formula; system; method; remark; shortest C-Co distance from the solute [Å]; shortest C-Si distance from the solute [Å]; Bader charge of the C solute [e]; Voronoi volume of the C solute [Å³]
interstitial C at the coincidence interface of B20 CoSi(001) with O-terminated α-quartz SiO2(0001); most stable solute position, Γ = 1/1.54 atoms/nm², 8:7 interface supercell, twisted by 0°, SiO₂ lattice strained 2.9% and 1.8%; DFT-r2SCAN; "an idealized interface, with no sites tried inside the SiO2; the partner has distorted; may not be fully relaxed; the host has moments that may be an artifact; the interface was relaxed in a higher electronic state"; 1.83; 1.84; -1.51; 9.0